Calculated properties

Compound & System & Functional & Remark & Median excess energy of the other sites over the most stable one [eV] \\
\hline
added bromine atom in amorphous WN & mean across supercells & r²SCAN on a learned potential's geometries & a learned potential made the glass; too high, as those sites weren't relaxed in DFT & 5.05 \\